Computed values

| Compound | Symmetry | Case | expt. | Method | Remark | Result |
|---|---|---|---|---|---|---|
| LiCrSe2 | R-3m | - | - | DFT-r2SCAN | - | formation energy per atom -1.1 eV atom⁻¹ |
| K2Pb2O3 | I213 | no spin | - | DFT-PBE | - | calculated electronic band gap 1.7 eV |
| BaLaAgS3 | Cmcm | - | - | r²SCAN+rVV10 | - | magnetic moment 0.0 μ_B/atom |
| TbCsSiS4 | P212121, #19 | - | - | r²SCAN+rVV10 | 4f moments left out | magnetic moment 0.0 μ_B/atom |
| SiS2 | F222, #22 | - | - | r²SCANh | - | calculated electronic band gap 3.0 eV |
| Bi2SnCrCs | Pm, #6 | - | - | DFT-r2SCAN | - | largest atomic magnetic moment 3.15 Bohr magnetons; magnetization 0.00 T; abs(P(EF)) 0.0 %; energy of the lowest non-ferromagnetic order relative to the ferromagnetic state -231 meV per magnetic atom |
| ZnNi4Np | F-43m, #216 | element: H | - | DFT-r2SCAN | - | average binding energy per inserted H atom 0.04 eV |
| GaFeSr2O5 | Ima2, #46 | - | - | DFT-PBEsol | - | V/N 13 Å^3/atom |
| w-BN | - | - | density = 3.47 g/cm³ (wurtzite, calculated from X-ray data); BN (phase not stated): cohesive energy = 1299 kJ/mol (heats of formation) | DFT-r2SCAN | - | crystal density 3.49 g cm⁻³; energy relative to the most stable decomposition products 78 meV per atom; energy of cohesion 6.79 eV atom⁻¹ |
| Ga4Ti3 | I4/mmm, #139 | - | - | DFT-r2SCAN | - | calculated electronic band gap 0.0 eV |
| BiLiCs2F6 | Fm-3m, #225 | - | - | DFT-r2SCAN | - | crystal density 5.60 g cm⁻³; energy relative to the most stable decomposition products 32 meV per atom; energy of cohesion 3.89 eV atom⁻¹ |
| FeScP | Pnma, #62 | - | - | DFT-r2SCAN | - | largest atomic magnetic moment 2.44 Bohr magnetons; magnetization 0.54 T; abs(P(EF)) 69 %; energy of the lowest non-ferromagnetic order relative to the ferromagnetic state 48 meV per magnetic atom |
| VTi2B3H3 | P-3m1, #164 | - | - | DFT-PBE | - | magnetic moment 0.0 μ_B/atom |
| Ni2CoMn3Sb3 | P3m1, #156 | - | - | DFT-r2SCAN | - | formation energy per atom -0.3 eV atom⁻¹ |
| Hf3WCo2 | P4/mmm | - | - | DFT-r2SCAN | - | crystal density 13.83 g cm⁻³; energy relative to the most stable decomposition products 122 meV per atom; energy of cohesion 6.28 eV atom⁻¹; DOS at the Fermi level 0.65 per eV per atom |
| LiReO4 | F-43m | - | LiReO4 (phase not stated): formation enthalpy = -253.4 kcal/mol (298 K) | DFT-r2SCAN | - | formation energy per atom -2.0 eV atom⁻¹ |
| NbPaN2 | Pnma, #62 | - | - | DFT-r2SCAN | - | magnetic moment 0.0 μ_B/atom |
| LiNbB2O6 | R-3, #148 | - | - | DFT-HSE06 | - | V/N 10 Å^3/atom |
| Ru2ScC2 | P-3m1, #164 | - | - | DFT-r2SCAN | - | shear modulus 103.9 GPa; Young's modulus E 270 GPa |
| CsAuTiTeSe2 | Cmcm | - | - | r²SCAN+rVV10 | the magnetic order is undecided | magnetic moment 0.0 μ_B/atom |
| MnCuCsF6 | C2/c, #15 | - | - | DFT-r2SCAN | - | current spin polarization along the optimal direction 0.0 %; maximum altermagnetic splitting ΔE_max 0.00 eV; mean altermagnetic band splitting 0.000 eV |
| CsFr2Br5 | C2/m, #12 | - | - | r²SCAN+rVV10 | - | formation energy per atom -1.5 eV atom⁻¹ |
| Al5Mg3Ce | Imma, #74 | - | - | DFT-PBE | - | magnetic moment 0.0 μ_B/atom |
| Au3TaS4 | P-43m | - | - | DFT-HSE06 | - | calculated minimum direct band gap 2.10 eV |
| LiSnS2 | R-3m | - | - | DFT-PBE | - | V/N 20 Å^3/atom |
| CrBa3Te5 | P63/mcm, #193 | - | - | r²SCAN+rVV10 | - | largest atomic magnetic moment 3.23 Bohr magnetons; magnetization 0.00 T; abs(P(EF)) 0.0 %; energy of the lowest non-ferromagnetic order relative to the ferromagnetic state -3 meV per magnetic atom |
| LiGeSbO4 | P21 | - | - | r²SCAN+U | - | calculated electronic band gap 3.7 eV |
| HgCuCsSe2 | I-4m2, #119 | - | - | r²SCAN+rVV10 | - | magnetic moment 0.0 μ_B/atom |
| Be7Ni16W6 | Fm-3m, #225 | - | - | DFT-r2SCAN | - | magnetic moment 0.0 μ_B/atom |
| VLiF3 | P-31c, #163 | - | - | r²SCAN+rVV10 | - | V/N 10 Å^3/atom |
| Mo3Sb | Pm-3n, #223 | - | - | DFT-r2SCAN | - | magnetic moment 0.0 μ_B/atom |
| Co2CaKN2 | P-4m2, #115 | - | - | DFT-r2SCAN | - | magnetic moment 0.0 μ_B/atom |